At the GGA-PBEsol level, fluorite-type Al₂Pt (-3.6% uniaxial strain along [001], other dimensions held) shows a density of states N(E) averaged over approximately EF ± 0.2 eV of 0.385 states/eV per atom, a mean magnitude of the group velocity on the Fermi surface of 9.947 10⁵ m/s, a strain energy per atom of 13.56 meV atom⁻¹ and a uniaxial stress (+ tensile, − compressive) of -7.349 GPa.